First-principles data

DFT (LDA) run on Al5 As1 P1 Sb3 (No. 160), (11-20) surface, 6.3 Å film (remark: doubtful: it includes the strain energy of another functional's geometry) finished: surface formation energy = 0.79 J m-2
DFT (r2SCAN) run on Al1 Y8 (No. 139), (110) surface, 22.1 Å film finished: surface formation energy = 1.05 J m-2